First-principles data

Formula & Space group & Functional & Distance between the nearest bismuth and selenium atoms [Å] & Distance between the nearest cesium and selenium atoms [Å] \\
\hline
Cs2Bi8Se13 & P21/m & r2SCAN+rVV10 & 2.71 & 3.59 \\